Relaxed structures from a DFT study of these cases:
- an O vacancy with added 2 H near the interface of SiO2 on the polar faces of 4H-SiC
- an O vacancy near the interface of SiO2 on the polar faces of 4H-SiC

They can include metastable forms and reference structures, such as a clean host or a free molecule. Learned potentials proposed many of the starting structures, and made any amorphous part.

A periodic cell (C91H10O62Si120, charge +2), relaxed in r2SCAN:
283
Lattice="11.0972 0 0 -0.4268 11.089 0 -0.8096 0.6209 25.9901" pbc="T T T"
C 4.068 4.641 0.504
C 3.179 7.63 0.62
C 7.967 1.045 0.737
C 4.934 1.643 0.666
C 0.984 5.305 0.73
C 6.167 6.869 0.702
C 8.286 9.034 0.7
C 10.858 0.119 0.761
C 1.893 2.388 0.762
C 10.022 3.058 0.782
C 7.04 3.895 0.778
C 9.195 6.072 0.807
C 0.192 8.294 0.8
C 5.312 9.824 0.782
C 2.326 10.564 0.756
Si 3.627 2.907 1.249
Si 2.761 5.86 1.177
Si 5.747 5.136 1.301
Si 4.885 8.092 1.336
Si 1.903 8.823 1.344
Si 7.041 10.327 1.278
Si 1.467 0.668 1.383
Si 6.605 2.183 1.357
Si 0.614 3.585 1.389
Si 8.745 4.325 1.391
Si -0.216 6.59 1.436
Si 7.864 7.325 1.354
Si 9.994 9.506 1.382
Si 4.039 11.046 1.373
Si 9.638 1.372 1.499
C 2.756 5.852 3.128
C 6.6 2.159 3.241
C 3.623 2.908 3.17
C 5.733 5.119 3.199
C 7.882 7.327 3.235
C 4.882 8.08 3.218
C 1.91 8.813 3.232
C 7.039 10.319 3.195
C 4.038 11.043 3.247
C 1.473 0.676 3.262
C 9.606 1.396 3.332
C 0.623 3.618 3.266
C 8.741 4.365 3.263
C -0.217 6.58 3.289
C 10.005 9.53 3.261
Si 5.314 3.396 3.849
Si 2.343 4.136 3.828
Si 4.453 6.35 3.829
Si 6.596 8.578 3.841
Si 6.175 0.437 3.867
Si 3.188 1.187 3.863
Si 0.214 1.904 3.925
Si 8.303 2.642 3.896
Si 10.449 4.853 3.896
Si 7.443 5.603 3.859
Si 1.5 7.081 3.855
Si 9.586 7.813 3.893
Si 3.61 9.314 3.871
Si 0.623 10.034 3.884
Si 8.731 10.759 3.903
C 2.343 4.137 5.741
C 4.455 6.354 5.735
C 6.591 8.576 5.743
C 6.171 0.428 5.762
C 3.184 1.183 5.767
C 0.201 1.908 5.801
C 8.299 2.643 5.778
C 5.314 3.392 5.751
C 10.443 4.861 5.777
C 7.443 5.607 5.753
C 1.494 7.085 5.754
C 9.585 7.819 5.777
C 3.608 9.314 5.767
C 0.622 10.04 5.781
C 8.725 10.766 5.786
Si 1.481 0.679 6.41
Si 9.579 1.407 6.394
Si 6.587 2.149 6.384
Si 3.613 2.904 6.392
Si 0.64 3.64 6.388
Si 8.728 4.373 6.381
Si 5.731 5.123 6.367
Si 2.763 5.856 6.388
Si -0.216 6.59 6.379
Si 7.865 7.34 6.371
Si 4.885 8.078 6.378
Si 1.907 8.809 6.396
Si 10.01 9.543 6.407
Si 7.016 10.289 6.402
Si 4.037 11.037 6.396
C 1.476 0.685 8.305
C 9.575 1.406 8.273
C 6.58 2.142 8.273
C 3.611 2.901 8.297
C 0.641 3.643 8.271
C 8.727 4.373 8.264
C 5.725 5.127 8.256
C 2.757 5.858 8.291
C -0.216 6.598 8.26
C 7.86 7.349 8.253
C 4.884 8.079 8.279
C 1.903 8.813 8.293
C 10.008 9.551 8.298
C 7.012 10.295 8.301
C 4.031 11.035 8.3
Si 6.989 3.874 8.85
Si 9.158 6.131 8.84
Si 7.871 0.933 8.926
Si 4.88 1.667 8.944
Si 1.906 2.416 8.932
Si 10.034 3.123 8.861
Si 4.031 4.625 8.924
Si 1.049 5.363 8.917
Si 6.161 6.847 8.899
Si 3.185 7.583 8.924
Si 0.194 8.317 8.913
Si 8.293 9.063 8.918
Si 5.306 9.8 8.931
Si 2.327 10.539 8.926
Si -0.666 11.282 8.921
C 10.042 3.114 10.729
C 6.977 3.866 10.709
C 9.153 6.139 10.696
C 7.871 0.94 10.848
C 1.9 2.425 10.849
C 4.032 4.628 10.84
C 1.044 5.362 10.835
C 6.159 6.847 10.806
C 3.185 7.588 10.839
C 0.185 8.315 10.813
C 8.288 9.067 10.826
C 5.303 9.803 10.847
C 2.318 10.543 10.825
C -0.673 11.293 10.825
C 4.875 1.667 10.884
Si 8.724 4.374 11.12
Si 1.466 0.694 11.43
Si 5.764 5.111 11.405
Si -0.266 6.58 11.41
Si 7.874 7.319 11.408
Si 1.887 8.818 11.434
Si 10.007 9.562 11.419
Si 9.58 1.445 11.463
Si 6.599 2.181 11.462
Si 3.596 2.919 11.5
Si 0.595 3.641 11.46
Si 2.756 5.863 11.459
Si 4.894 8.078 11.473
Si 7.01 10.301 11.463
Si 4.013 11.017 11.486
C 8.726 4.36 12.849
C 1.468 0.698 13.312
C 5.804 5.1 13.304
C -0.296 6.553 13.322
C 7.889 7.294 13.317
C 1.866 8.816 13.323
C 10.006 9.581 13.304
C 6.608 2.194 13.416
C 0.554 3.647 13.427
C 2.772 5.878 13.375
C 4.907 8.074 13.431
C 7.002 10.306 13.375
C 4.004 11 13.426
C 9.572 1.474 13.46
C 3.576 2.94 13.476
Si 7.628 5.461 13.824
Si 8.346 2.901 13.903
Si 10.184 4.815 13.871
Si 4.537 6.319 13.931
Si 1.408 7.088 13.91
Si 9.586 7.832 13.872
Si 0.607 10.061 13.916
Si 6.142 0.455 13.985
Si 3.16 1.177 13.975
Si 0.207 1.904 14.002
Si 5.336 3.43 13.973
Si 2.24 4.211 14.029
Si 6.647 8.546 13.991
Si 3.547 9.234 14.037
Si 8.717 10.802 13.958
C 8.711 4.427 15.176
H 1.256 7.159 15.361
O 9.53 7.965 15.513
O 5.936 0.5 15.633
O 2.97 1.09 15.646
O 5.474 3.62 15.633
O 4.747 6.184 15.585
O 6.965 8.594 15.641
O 0.681 10.24 15.593
O 8.721 10.547 15.603
O 0.409 1.696 15.695
O 2.003 4.476 15.665
O 3.327 8.967 15.678
Si 8.476 9.026 16.145
Si 1.524 0.595 16.201
H 8.697 4.473 16.262
Si 5.173 4.936 16.519
H 10.298 1.636 17.043
Si 2.397 5.145 17.073
O 2.404 6.755 17.143
Si 3.054 8.243 17.099
Si 6.104 0.796 17.177
O 7.321 1.826 17.395
O 3.872 4.569 17.44
O 6.263 5.274 17.67
O 8.729 8.973 17.724
O 4.494 8.146 17.827
O 1.717 0.525 17.869
O 9.921 1.419 17.913
O 5.859 10.473 17.965
O 2.072 9.139 18.057
O 1.501 4.543 18.298
Si 8.572 2.129 18.389
H 2.382 1.695 18.543
O 8.757 3.736 18.504
Si 4.678 2.154 18.724
O 8.891 6.454 18.715
Si 5.521 9.032 18.668
Si 8.378 7.979 18.939
Si 1.455 10.324 18.934
O 2.957 2.421 19.032
O 6.761 8.09 19.061
Si 5.878 5.006 19.249
O 5.394 3.429 19.345
Si 8.709 5.033 19.481
Si 1.862 3.708 19.618
O 0.061 10.065 19.662
O 8.101 1.443 19.793
H 4.839 5.877 19.781
O 5.087 1.103 20.092
O 0.563 2.923 20.147
O 7.223 5.088 20.14
O 4.801 9.448 20.062
O 2.539 10.798 20.093
O 9.068 8.552 20.267
H 5.963 1.353 20.47
O 9.844 4.817 20.606
Si 4.035 10.684 20.688
O 2.514 4.55 20.832
Si 10.092 9.655 20.833
Si 8.673 1.139 21.286
Si -0.481 3.557 21.274
O 9.214 10.935 21.31
O 9.559 2.428 21.691
O 1.091 6.631 21.7
O -0.173 8.975 22.032
O 7.269 0.974 22.129
Si 1.715 5.2 22.153
O 4.477 10.82 22.201
O 0.487 4.146 22.437
Si 0.25 7.581 22.735
Si 5.627 11.561 23.13
O 10.015 6.755 23.176
O 2.586 5.483 23.464
O 5.242 1.594 23.887
O 1.214 7.875 23.994
O 8.867 4.455 24.084
O 4.125 3.701 24.229
O 9.764 2.03 24.296
O 5.092 5.999 24.306
O 3.97 8.209 24.26
O 6.703 8.238 24.28
O 2.377 10.111 24.313
O 8.716 10.388 24.318
O 6.182 10.619 24.265
O 0.008 11.25 24.321
O 2.643 1.577 24.359
Si 9.615 5.874 24.477
Si 3.703 5.178 24.623
Si 4.07 2.22 24.796
Si 5.341 7.517 24.831
Si 2.468 8.561 24.766
Si 7.347 9.655 24.846
Si 1.506 11.319 24.909
Si 9.645 11.634 24.895
Si 8.814 3.126 25.052
O 7.464 2.135 25.322
O -0.066 5.676 25.282
O 8.572 6.767 25.343
H 1.003 3.023 25.657
H 6.264 4.502 25.673
H -0.64 8.869 25.694
H 4.462 10.454 25.68

A periodic cell (C91H10O62Si120, charge +2), relaxed in r2SCAN:
283
Lattice="11.0972 0 0 -0.4268 11.089 0 -0.8096 0.6209 25.9901" pbc="T T T"
C 4.07 4.642 0.498
C 3.178 7.632 0.616
C 7.968 1.049 0.735
C 4.941 1.64 0.653
C 0.984 5.308 0.725
C 6.167 6.871 0.698
C 8.285 9.038 0.698
C 10.859 0.123 0.757
C 1.894 2.39 0.758
C 10.022 3.06 0.779
C 7.041 3.898 0.776
C 9.195 6.076 0.803
C 0.192 8.298 0.798
C 5.312 9.825 0.78
C 2.326 10.568 0.752
Si 3.633 2.905 1.234
Si 2.763 5.861 1.168
Si 5.748 5.139 1.294
Si 7.864 7.33 1.347
Si 4.885 8.094 1.329
Si 1.903 8.826 1.337
Si 7.041 10.33 1.27
Si 1.467 0.67 1.376
Si 6.605 2.184 1.35
Si 0.614 3.587 1.381
Si 8.746 4.328 1.385
Si -0.216 6.594 1.431
Si 9.992 9.51 1.374
Si 4.041 11.049 1.363
Si 9.64 1.374 1.492
C 2.757 5.853 3.125
C 6.6 2.161 3.239
C 3.625 2.909 3.164
C 5.734 5.121 3.196
C 7.882 7.329 3.233
C 4.883 8.082 3.216
C 1.911 8.815 3.23
C 7.039 10.321 3.193
C 4.04 11.045 3.244
C 1.473 0.678 3.26
C 9.607 1.399 3.33
C 0.623 3.619 3.263
C 8.741 4.367 3.261
C -0.216 6.582 3.287
C 10.005 9.532 3.258
Si 5.315 3.397 3.842
Si 2.345 4.136 3.819
Si 4.453 6.351 3.822
Si 1.501 7.082 3.848
Si 6.597 8.581 3.834
Si 6.176 0.439 3.861
Si 3.189 1.188 3.855
Si 0.215 1.906 3.919
Si 8.304 2.644 3.889
Si 10.45 4.855 3.89
Si 7.444 5.605 3.853
Si 9.587 7.815 3.886
Si 3.611 9.316 3.863
Si 0.623 10.036 3.878
Si 8.731 10.762 3.897
C 5.315 3.393 5.75
C 2.344 4.138 5.738
C 4.456 6.355 5.733
C 6.592 8.578 5.742
C 6.172 0.429 5.761
C 3.185 1.185 5.765
C 0.202 1.909 5.8
C 8.299 2.645 5.777
C 10.444 4.862 5.775
C 7.444 5.609 5.752
C 1.494 7.086 5.751
C 9.586 7.82 5.776
C 3.609 9.315 5.765
C 0.622 10.041 5.78
C 8.726 10.768 5.785
Si 1.482 0.681 6.403
Si 9.58 1.408 6.389
Si 6.588 2.151 6.379
Si 3.614 2.906 6.385
Si 0.64 3.642 6.382
Si 8.729 4.375 6.376
Si 5.732 5.124 6.362
Si 2.764 5.857 6.381
Si -0.216 6.592 6.373
Si 7.866 7.341 6.366
Si 4.886 8.079 6.371
Si 1.908 8.81 6.389
Si 10.01 9.545 6.402
Si 7.017 10.29 6.397
Si 4.038 11.038 6.389
C 1.476 0.685 8.304
C 9.575 1.407 8.273
C 6.582 2.143 8.274
C 3.612 2.902 8.296
C 0.641 3.644 8.27
C 8.728 4.374 8.265
C 5.726 5.127 8.256
C 2.757 5.858 8.289
C -0.216 6.599 8.259
C 7.861 7.35 8.254
C 4.885 8.08 8.278
C 1.904 8.813 8.291
C 10.007 9.552 8.299
C 7.013 10.297 8.302
C 4.033 11.036 8.299
Si 6.991 3.874 8.847
Si 9.159 6.131 8.838
Si 7.873 0.934 8.923
Si 4.882 1.669 8.937
Si 1.907 2.417 8.925
Si 10.036 3.124 8.858
Si 4.032 4.626 8.918
Si 1.05 5.364 8.913
Si 6.162 6.847 8.895
Si 3.186 7.583 8.918
Si 0.193 8.318 8.909
Si 8.293 9.064 8.916
Si 5.308 9.799 8.924
Si 2.328 10.539 8.917
Si -0.667 11.282 8.916
C 10.044 3.114 10.731
C 6.979 3.866 10.713
C 9.153 6.139 10.697
C 1.902 2.426 10.846
C 4.033 4.63 10.839
C 1.045 5.363 10.834
C 6.161 6.846 10.806
C 3.186 7.588 10.837
C 0.184 8.316 10.812
C 8.286 9.068 10.834
C 5.306 9.801 10.847
C 2.32 10.542 10.821
C -0.674 11.292 10.824
C 7.874 0.941 10.857
C 4.878 1.669 10.885
Si 8.726 4.374 11.122
Si 1.465 0.693 11.416
Si 5.764 5.111 11.404
Si -0.266 6.58 11.408
Si 7.873 7.317 11.409
Si 1.887 8.816 11.426
Si 10.008 9.562 11.419
Si 9.586 1.447 11.469
Si 6.601 2.183 11.459
Si 3.595 2.923 11.492
Si 0.597 3.643 11.458
Si 2.756 5.864 11.458
Si 4.895 8.074 11.469
Si 7.009 10.303 11.462
Si 4.016 11.015 11.466
C 8.726 4.357 12.852
C 1.464 0.691 13.298
C 5.806 5.098 13.302
C -0.298 6.554 13.321
C 7.888 7.294 13.319
C 1.866 8.815 13.315
C 10.005 9.581 13.306
C 6.611 2.197 13.444
C 0.557 3.648 13.425
C 2.774 5.88 13.376
C 4.909 8.07 13.428
C 6.999 10.31 13.403
C 4.005 10.999 13.42
C 9.582 1.475 13.479
C 3.573 2.942 13.475
Si 7.629 5.46 13.828
Si 6.138 0.462 13.93
Si 3.142 1.179 13.922
Si 8.36 2.906 13.921
Si 10.187 4.817 13.872
Si 4.54 6.315 13.939
Si 1.406 7.087 13.909
Si 9.585 7.831 13.879
Si 0.607 10.055 13.913
Si 0.226 1.907 14.009
Si 5.33 3.442 13.988
Si 2.236 4.218 14.036
Si 6.645 8.535 14.002
Si 3.543 9.215 14.031
Si 8.729 10.804 13.977
C 8.715 4.433 15.182
H 1.249 7.171 15.357
O 9.525 7.965 15.517
O 3.043 1.004 15.622
O 5.46 3.627 15.641
O 4.77 6.188 15.583
O 6.961 8.595 15.643
O 0.69 10.231 15.585
O 8.719 10.541 15.614
O 0.512 1.704 15.689
O 1.999 4.476 15.666
O 3.335 8.989 15.673
H 4.635 0.596 15.756
O 5.643 0.598 15.753
Si 1.565 0.557 16.23
Si 8.472 9.02 16.165
H 8.701 4.481 16.267
Si 5.169 4.944 16.545
H 10.409 1.761 17.037
Si 2.387 5.154 17.079
O 2.399 6.764 17.106
Si 3.067 8.242 17.101
O 7.445 1.74 17.283
Si 6.113 0.855 17.386
O 3.861 4.601 17.446
O 6.263 5.267 17.688
O 8.715 8.965 17.738
O 4.517 8.14 17.793
O 1.773 0.485 17.877
O 10.028 1.496 17.888
O 5.901 10.441 17.942
O 2.083 9.126 18.05
O 1.486 4.561 18.299
Si 8.633 2.119 18.358
O 8.725 3.735 18.475
H 2.424 1.717 18.588
O 8.895 6.448 18.69
Si 5.513 9.022 18.688
Si 4.73 2.105 18.972
O 2.97 2.461 19.032
Si 8.365 7.962 18.952
Si 1.453 10.277 18.975
O 6.75 8.069 19.07
Si 5.882 5.029 19.282
O 5.376 3.478 19.414
Si 8.712 5.028 19.465
Si 1.867 3.713 19.613
O 0.003 10.014 19.587
O 8.165 1.402 19.731
H 4.862 5.935 19.791
O 4.75 9.444 20.034
O 4.934 1.05 20.146
O 0.575 2.916 20.139
O 7.242 5.117 20.148
O 2.445 10.65 20.213
O 9.045 8.524 20.287
O 9.861 4.805 20.57
Si 4.01 10.698 20.704
O 2.512 4.56 20.828
Si 10.081 9.641 20.812
Si 8.663 1.121 21.256
Si -0.481 3.541 21.257
O 9.232 10.931 21.289
O 9.55 2.421 21.664
O 1.091 6.627 21.7
O -0.162 8.974 22.006
Si 1.709 5.194 22.149
O 7.327 0.929 22.158
O 4.499 10.714 22.225
O 0.478 4.141 22.427
Si 0.251 7.586 22.723
Si 5.631 11.536 23.083
O 10.015 6.763 23.172
O 2.579 5.468 23.465
O 5.239 1.583 23.836
O 1.21 7.879 23.99
O 8.861 4.464 24.085
O 4.15 3.703 24.232
O 9.762 2.038 24.294
O 5.093 6.004 24.302
O 3.965 8.207 24.261
O 6.7 8.248 24.277
O 2.376 10.116 24.317
O 8.723 10.385 24.321
O 6.18 10.646 24.285
O 0.009 11.26 24.319
O 2.645 1.586 24.358
Si 9.614 5.881 24.47
Si 3.708 5.175 24.613
Si 4.091 2.21 24.767
Si 5.34 7.524 24.823
Si 2.464 8.565 24.758
Si 7.338 9.671 24.838
Si 1.507 11.328 24.902
Si 9.642 11.639 24.885
Si 8.808 3.13 25.044
O 7.456 2.147 25.323
O -0.068 5.678 25.28
O 8.573 6.776 25.341
H 1.003 3.022 25.652
H 6.263 4.504 25.672
H -0.64 8.873 25.692
H 4.467 10.456 25.677

A periodic cell (C91H10O62Si120, charge +2), relaxed in r2SCAN:
283
Lattice="11.0972 0 0 -0.4268 11.089 0 -0.8096 0.6209 25.9901" pbc="T T T"
C 4.062 4.648 0.499
C 4.933 1.647 0.647
C 3.171 7.636 0.618
C 7.96 1.052 0.733
C 0.975 5.311 0.723
C 6.16 6.875 0.697
C 8.279 9.041 0.696
C 10.852 0.124 0.756
C 1.887 2.393 0.755
C 10.015 3.063 0.778
C 7.033 3.901 0.775
C 9.186 6.078 0.804
C 0.184 8.3 0.797
C 5.305 9.828 0.777
C 2.319 10.571 0.75
Si 3.625 2.911 1.232
Si 2.754 5.865 1.167
Si 6.598 2.187 1.347
Si 5.74 5.142 1.293
Si 7.856 7.332 1.347
Si 4.878 8.097 1.329
Si 1.896 8.829 1.337
Si 7.034 10.333 1.269
Si 1.461 0.673 1.375
Si 0.607 3.59 1.38
Si 8.738 4.33 1.384
Si -0.224 6.596 1.429
Si 9.985 9.511 1.374
Si 4.034 11.053 1.359
Si 9.633 1.376 1.491
C 2.75 5.854 3.124
C 6.593 2.162 3.236
C 3.619 2.91 3.162
C 5.727 5.123 3.194
C 7.875 7.33 3.232
C 4.876 8.083 3.215
C 1.904 8.816 3.229
C 7.032 10.322 3.191
C 4.033 11.047 3.239
C 1.467 0.679 3.257
C 9.6 1.399 3.328
C 0.617 3.62 3.26
C 8.734 4.368 3.26
C -0.224 6.583 3.286
C 9.998 9.533 3.257
Si 5.308 3.398 3.84
Si 2.338 4.137 3.817
Si 4.446 6.352 3.82
Si 1.494 7.083 3.847
Si 6.59 8.582 3.833
Si 6.169 0.44 3.858
Si 3.182 1.19 3.852
Si 0.208 1.907 3.917
Si 8.297 2.644 3.887
Si 10.443 4.856 3.889
Si 7.437 5.606 3.852
Si 9.58 7.816 3.885
Si 3.604 9.317 3.861
Si 0.617 10.037 3.876
Si 8.724 10.762 3.895
C 5.309 3.392 5.747
C 2.338 4.137 5.736
C 4.45 6.354 5.731
C 1.488 7.085 5.749
C 6.586 8.577 5.739
C 6.166 0.428 5.757
C 3.18 1.184 5.762
C 0.196 1.909 5.797
C 8.293 2.644 5.774
C 10.438 4.861 5.773
C 7.439 5.608 5.75
C 9.58 7.819 5.774
C 3.603 9.315 5.762
C 0.616 10.041 5.777
C 8.72 10.767 5.782
Si 1.476 0.68 6.4
Si 9.574 1.408 6.386
Si 6.582 2.15 6.376
Si 3.608 2.904 6.382
Si 0.635 3.641 6.38
Si 8.723 4.373 6.374
Si 5.726 5.123 6.36
Si 2.758 5.856 6.379
Si -0.221 6.59 6.372
Si 7.861 7.34 6.364
Si 4.88 8.078 6.369
Si 1.902 8.809 6.387
Si 10.005 9.543 6.399
Si 7.011 10.289 6.394
Si 4.032 11.037 6.386
C 1.471 0.683 8.3
C 9.57 1.405 8.27
C 6.577 2.14 8.27
C 3.607 2.899 8.293
C 0.637 3.642 8.267
C 8.724 4.371 8.263
C 5.721 5.124 8.254
C 2.752 5.855 8.287
C -0.221 6.596 8.258
C 7.856 7.347 8.251
C 4.88 8.076 8.275
C 1.899 8.81 8.288
C 10.002 9.549 8.295
C 7.008 10.294 8.298
C 4.028 11.033 8.295
Si 6.986 3.871 8.844
Si 9.154 6.129 8.836
Si 7.868 0.931 8.919
Si 4.877 1.665 8.933
Si 1.901 2.414 8.922
Si 10.032 3.121 8.857
Si 4.027 4.623 8.916
Si 1.045 5.361 8.912
Si 6.157 6.844 8.892
Si 3.181 7.579 8.916
Si 0.189 8.315 8.906
Si 8.287 9.061 8.912
Si 5.303 9.796 8.92
Si 2.323 10.535 8.914
Si -0.672 11.279 8.912
C 10.042 3.111 10.73
C 6.975 3.861 10.709
C 9.149 6.135 10.695
C 1.897 2.422 10.842
C 4.029 4.624 10.835
C 1.041 5.358 10.835
C 6.156 6.841 10.802
C 3.182 7.581 10.834
C 0.18 8.311 10.808
C 8.281 9.064 10.829
C 5.302 9.796 10.841
C 2.315 10.536 10.817
C -0.679 11.288 10.818
C 7.871 0.937 10.851
C 4.873 1.662 10.88
Si 8.724 4.37 11.118
Si 1.459 0.689 11.41
Si 5.76 5.105 11.398
Si -0.27 6.576 11.408
Si 7.869 7.313 11.405
Si 1.884 8.809 11.424
Si 10.002 9.558 11.413
Si 9.583 1.443 11.464
Si 6.597 2.176 11.452
Si 3.591 2.916 11.487
Si 0.595 3.638 11.464
Si 2.753 5.857 11.459
Si 4.89 8.069 11.466
Si 7.004 10.299 11.455
Si 4.011 11.007 11.461
C 8.725 4.351 12.848
C 1.457 0.686 13.287
C 5.802 5.09 13.296
C -0.301 6.549 13.321
C 7.883 7.289 13.316
C 1.862 8.804 13.311
C 9.998 9.575 13.297
C 6.608 2.188 13.436
C 0.559 3.643 13.44
C 2.772 5.87 13.379
C 4.906 8.065 13.425
C 6.994 10.305 13.397
C 3.998 10.988 13.413
C 9.579 1.471 13.47
C 3.572 2.93 13.465
Si 7.626 5.454 13.82
Si 6.129 0.454 13.921
Si 3.133 1.167 13.914
Si 8.357 2.899 13.913
Si 10.184 4.812 13.872
Si 4.538 6.31 13.931
Si 1.403 7.078 13.913
Si 9.581 7.829 13.875
Si 0.604 10.048 13.901
Si 0.223 1.896 14.017
Si 5.326 3.43 13.972
Si 2.247 4.205 14.048
Si 6.641 8.531 13.997
Si 3.536 9.204 14.037
Si 8.725 10.803 13.964
C 8.708 4.428 15.176
H 1.25 7.151 15.363
O 9.519 7.968 15.513
O 3.037 0.989 15.605
O 5.457 3.613 15.63
O 4.784 6.183 15.577
O 6.959 8.597 15.64
O 0.688 10.215 15.558
O 8.712 10.551 15.603
H 4.602 0.613 15.743
O 5.618 0.594 15.745
O 0.494 1.676 15.69
O 2.084 4.437 15.69
O 3.334 8.966 15.68
Si 1.561 0.535 16.237
Si 8.47 9.031 16.153
H 8.696 4.477 16.26
Si 5.183 4.935 16.518
H 10.417 1.68 17.105
Si 2.425 5.115 17.119
O 2.428 6.729 17.108
Si 3.065 8.222 17.115
O 7.388 1.759 17.32
Si 6.071 0.841 17.373
O 3.933 4.607 17.5
O 6.314 5.248 17.649
O 8.716 8.992 17.728
O 4.528 8.117 17.799
O 1.302 11.507 17.839
O 9.972 1.44 17.933
O 5.898 10.432 17.932
O 2.099 9.09 18.085
O 1.529 4.528 18.327
Si 8.608 2.143 18.352
O 8.742 3.764 18.419
O 8.937 6.471 18.666
Si 5.525 9.007 18.68
Si 4.602 2.034 18.938
Si 8.388 7.981 18.937
O 6.764 8.034 19.041
Si 1.474 10.303 18.955
O 3.126 2.606 19.175
Si 5.968 5.08 19.23
O 5.653 3.352 19.45
Si 8.792 5.045 19.422
Si 1.959 3.666 19.642
O 0.045 10.016 19.625
O 8.087 1.566 19.784
H 4.843 5.806 19.787
H 6.357 2.958 20.007
O 4.802 9.425 20.048
O 5.041 1.028 20.107
O 7.304 5.126 20.119
O 0.643 2.899 20.187
O 2.502 10.667 20.179
O 9.051 8.542 20.275
O 9.914 4.793 20.532
Si 4.051 10.694 20.687
Si 10.083 9.668 20.807
O 2.504 4.625 20.851
O 9.195 10.962 21.221
Si 8.668 1.174 21.272
Si -0.422 3.545 21.259
O 9.586 2.446 21.681
O 1.069 6.683 21.715
O -0.22 9.015 22.049
O 7.332 0.992 22.181
Si 1.701 5.249 22.152
O 4.524 10.737 22.214
O 0.475 4.192 22.449
Si 0.217 7.621 22.741
Si 5.634 11.562 23.093
O 9.988 6.777 23.176
O 2.567 5.53 23.477
O 5.229 1.61 23.829
O 1.169 7.911 24.015
O 8.846 4.466 24.084
O 4.104 3.715 24.215
O 9.755 2.04 24.296
O 5.092 6.004 24.305
O 3.947 8.199 24.259
O 6.683 8.262 24.271
O 2.381 10.123 24.318
O 8.715 10.389 24.316
O 6.179 10.667 24.289
O 0.002 11.258 24.319
O 2.633 1.588 24.355
Si 9.598 5.885 24.469
Si 3.691 5.194 24.611
Si 4.072 2.225 24.762
Si 5.329 7.527 24.822
Si 2.45 8.57 24.761
Si 7.33 9.678 24.837
Si 1.501 11.329 24.9
Si 9.637 11.64 24.885
Si 8.801 3.133 25.044
O 7.448 2.151 25.321
O -0.083 5.682 25.278
O 8.555 6.776 25.341
H 0.996 3.026 25.65
H 6.256 4.509 25.67
H -0.647 8.875 25.691
H 4.459 10.458 25.675
